DFT results

Sn₄Se₃Te in Pm
functional: rev-vdW-DF2
density: 6.090 g/cm³
mean distance to the nearest neighbour: 2.811 Å
lattice constant a: 4.564 Å
lattice constant b: 4.264 Å
lattice constant c: 11.76 Å
β of the conventional cell: 90.04 °

SrSe₂ in I4/mmm
functional: PBE+D3(BJ)
density: 4.776 g/cm³
mean distance to the nearest neighbour: 2.689 Å
lattice constant a: 4.134 Å
lattice constant c: 9.989 Å
mean distance from the Sr site to its 8 nearest neighbours: 3.170 Å

GaLaGe in P6̄m2
functional: GGA-PBE
density: 6.591 g/cm³
mean distance to the nearest neighbour: 2.776 Å
lattice constant a: 4.341 Å
lattice constant c: 4.342 Å
mean distance from the La site to its 12 nearest neighbours: 3.316 Å

Ta₂LiNaO₆ in R3
functional: GGA-PBE
density: 6.931 g/cm³
mean distance to the nearest neighbour: 2.001 Å
lattice constant a: 5.398 Å
lattice constant c: 13.89 Å
mean distance from the Na site to its 12 nearest neighbours: 2.787 Å

beta-magnesium arsenide
functional: GGA-PBEsol
density: 3.523 g/cm³
mean distance to the nearest neighbour: 2.664 Å
lattice constant a: 4.259 Å
lattice constant c: 6.683 Å
mean distance from the As site to its 7 nearest neighbours: 2.752 Å
experimental value: a = 4.26, c = 6.738 Å (hexagonal high-temperature modification); Mg3As2 (phase not stated): density 3.148 g/cm³ (298 K, cubic)

Li₃AgSe₂ in Cmme
functional: GGA-PBEsol
density: 3.175 g/cm³
mean distance to the nearest neighbour: 2.399 Å
lattice constant a: 7.781 Å
lattice constant b: 9.202 Å
lattice constant c: 8.375 Å
mean distance from the Ag site to its 2 nearest neighbours: 2.436 Å

Ti3MoSe8 in P-6m2
functional: rVV10
density: 5.384 g/cm³
mean distance to the nearest neighbour: 2.592 Å
lattice constant a: 3.485 Å
lattice constant c: 25.55 Å
mean distance from the Ti site to its 6 nearest neighbours: 2.591 Å

Cu4Zn4AsP3 in P-43m, -1.5% biaxial strain in the (001) plane
functional: GGA-PBE
density: 6.041 g/cm³
mean distance to the nearest neighbour: 2.456 Å
shortest distance from Cu to its first shell of neighbours: 2.438 Å
longest distance from Cu to its first shell of neighbours: 3.023 Å
strain normal to the (001) plane: 1.975 %

GaScCuC₂ in P4̄m2
functional: GGA-PBEsol
density: 5.148 g/cm³
mean distance to the nearest neighbour: 2.194 Å
lattice constant a: 3.724 Å
lattice constant c: 4.705 Å
mean distance from the Cu site to its 4 nearest neighbours: 2.188 Å

vanadium carbide (VC) in P6₃/mmc
functional: GGA-PBE
density: 4.939 g/cm³
mean distance to the nearest neighbour: 1.998 Å
lattice constant a: 3.461 Å
lattice constant c: 4.081 Å
mean distance from the V site to its 5 nearest neighbours: 2.015 Å
experimental value: VC (Fm-3m): density 5700 kg/m³

Zr₃HfO₈ in C2/m
functional: GGA-PBE
density: 6.168 g/cm³
mean distance to the nearest neighbour: 2.109 Å
lattice constant a: 9.790 Å
lattice constant b: 6.515 Å
lattice constant c: 4.897 Å
β of the conventional cell: 90.06 °

TiKRbCl₆ in F4̄3m, -0.5% uniaxial strain along [001]
functional: GGA-PBEsol
density: 2.720 g/cm³
mean distance to the nearest neighbour: 2.585 Å
shortest distance from Ti to its first shell of neighbours: 2.333 Å
longest distance from Ti to its first shell of neighbours: 2.336 Å
mean transverse strain: 0.167 %

ZnAl2CGe in P3m1
functional: GGA-PBE
density: 3.927 g/cm³
shortest distance from Ge to its first shell of neighbours: 2.743 Å

manganese(III) sulfide (Mn₂S₃) in R3̄c
functional: GGA-PBEsol
remark: not the ground state
density: 4.783 g/cm³
mean distance to the nearest neighbour: 2.240 Å
lattice constant a: 5.624 Å
lattice constant c: 15.67 Å
mean distance from the Mn site to its 6 nearest neighbours: 2.276 Å

rutile germanium dioxide
functional: GGA-PBE
density: 6.009 g/cm³
mean distance to the nearest neighbour: 1.892 Å
lattice constant a: 4.470 Å
lattice constant c: 2.894 Å
mean distance from the Ge site to its 6 nearest neighbours: 1.909 Å
experimental value: density 6.28 g/cm³ (rutile, 298 K), a = 4.39, c = 2.86 Å (rutile)

BiFeSr₂O₆ in P4/mmm
functional: r²SCAN
density: 6.546 g/cm³
mean distance to the nearest neighbour: 2.151 Å
lattice constant a: 4.085 Å
lattice constant c: 8.149 Å
mean distance from the Bi site to its 6 nearest neighbours: 2.064 Å